With DFT (r2SCAN), we obtain for CsCl-type TaMo (remark: doubtful: it includes the strain energy of another functional's geometry) an alloy formation energy referenced to the Im-3m phases of molybdenum and tantalum of -196.2 meV/atom.